At the rev-vdW-DF2 level, a sheet of 6R-PbI2 (space group R-3m) (2 layers) shows an ionization energy of 6.41 eV.

According to PBEsol, orthorhombic CdZnSnO$_4$ (space group Imma) has a formation energy of -1.45 eV/atom.